Within r2SCAN+rVV10, vacancy-compensated Sr-doped Pca2₁ HfO2, Sr on 3.12% of cation sites and vacancies on 1.56% of O sites ((111) film, biaxial strain ε = 0%, one quasi-random cation arrangement in a Hf31SrO63 cell) is found to have a mean Bader charge on Sr atoms of 1.59 e, a mean Bader charge on Hf atoms of 2.73 e and a mean Bader charge on O atoms of -1.37 e.
Within r2SCAN+rVV10, t-phase Hf0.5Zr0.5O2 (P42/nmc) with 6.25% Sr (cation-site basis) and 3.12% compensating O vacancies (O-site basis) (σ = 0, single SQS configuration, Hf15Zr15Sr2O62) (remark: the tetragonal cell is distorted, and is tetragonal only on average) is found to have a mean Bader charge on Sr atoms of 1.60 e, a mean Bader charge on Hf atoms of 2.73 e, a mean Bader charge on Zr atoms of 2.69 e and a mean Bader charge on O atoms of -1.36 e.
Within r2SCAN+rVV10, tetragonal (P42/nmc) HfO2 with Sr on 6.25% of the cation sites and compensating vacancies on 3.12% of the O sites (clamped to the polar phase's (111) plane at 0% biaxial strain, in its own lowest orientation, one quasi-random Hf30Sr2O62 cell) (remark: the tetragonal cell is distorted, and is tetragonal only on average) is found to have a mean Bader charge on Sr atoms of 1.60 e, a mean Bader charge on Hf atoms of 2.73 e and a mean Bader charge on O atoms of -1.37 e.
vacancy-compensated Sr-doped Pca2₁ ZrO2, Sr on 6.25% of cation sites and vacancies on 3.12% of O sites ((111) film, biaxial strain ε = 0%, one quasi-random cation arrangement in a Zr30Sr2O62 cell) was studied in r2SCAN+rVV10, where its mean Bader charge on Sr atoms equals 1.60 e, its mean Bader charge on Zr atoms equals 2.68 e and its mean Bader charge on O atoms equals -1.35 e.
Within r2SCAN+rVV10, t-phase Hf0.5Zr0.5O2 (P42/nmc) with 3.12% Sr (cation-site basis) and 1.56% compensating O vacancies (O-site basis) (epitaxially strained to the (111) plane of the polar phase at +3% biaxial strain, in its own lowest-energy orientation, single Zr16Hf15SrO63 SQS) (remark: the tetragonal cell is distorted, and is tetragonal only on average) is found to have a mean Bader charge on Sr atoms of 1.59 e, a mean Bader charge on Hf atoms of 2.72 e, a mean Bader charge on Zr atoms of 2.69 e and a mean Bader charge on O atoms of -1.36 e.
vacancy-compensated Sr-doped Pca2₁ Hf0.5Zr0.5O2, Sr on 6.25% of cation sites and vacancies on 3.12% of O sites ((111) film, biaxial strain ε = 0%, one quasi-random cation arrangement in a Hf15Zr15Sr2O62 cell) was studied in r2SCAN+rVV10, where its mean Bader charge on Sr atoms equals 1.60 e, its mean Bader charge on Hf atoms equals 2.72 e, its mean Bader charge on Zr atoms equals 2.68 e and its mean Bader charge on O atoms equals -1.36 e.
polar orthorhombic (Pca21) ZrO2 with Sr on 3.12% of the cation sites and compensating vacancies on 1.56% of the O sites (clamped to the polar phase's (111) plane at -2% biaxial strain, in its own lowest orientation, one quasi-random Zr31SrO63 cell) was studied in r2SCAN+rVV10, where its mean Bader charge on Sr atoms equals 1.59 e, its mean Bader charge on Zr atoms equals 2.68 e and its mean Bader charge on O atoms equals -1.34 e.